Calculated properties

| crystal | symmetry | system | theory | remark | formation energy E_f [eV] |
|---|---|---|---|---|---|
| H6 Ir1 Na1 Ra1 | F-43m, #216 | neutral radium monovacancy (V_Ra), 36-atom cell, from the pure elements | DFT-HSE06 | doubtful: it includes the strain energy of another functional's geometry | 8.83 |
| MgV2Cl6 | C2/m | neutral Cl vacancy (next to 2 Mg and 1 V), 27-atom cell, from the pure elements | DFT (LDA) | not the ground state; doubtful: it includes the strain energy of another functional's geometry | 4.56 |
| As1 Na1 S1 Se1 | Cc, #9 | neutral interstitial oxygen (O_i), 32-atom cell, from the pure elements | DFT-PBEsol | - | -0.78 |
| Ge3 N8 Si1 Sn2 | Imm2, #44 | neutral tin monovacancy (V_Sn), 28-atom cell, from the pure elements | DFT-PBEsol | - | 6.64 |
| Ca2 Co1 Sn8 | P4/mmm, #123 | neutral tin monovacancy (V_Sn) (site 2 of 3), 33-atom cell, from the pure elements | DFT-HSE06 | doubtful: it includes the strain energy of another functional's geometry | 0.43 |
| C1 O3 Zr8 | C2/m, #12 | neutral carbon self-interstitial (C_i), 36-atom cell, from the pure elements | r2SCAN+SOC | doubtful: it includes the strain energy of another functional's geometry | -1.74 |
| Mo4 W3 | I4/mmm, #139 | neutral molybdenum monovacancy (V_Mo) (site 1 of 2), 35-atom cell, Mo-rich | DFT-PBEsol | - | 3.34 |
| B2 O6 Pb1 Ra1 | R-3, #148 | neutral interstitial fluorine (F_i), 30-atom cell, from the pure elements | DFT-HSE06 | doubtful: it includes the strain energy of another functional's geometry | 0.11 |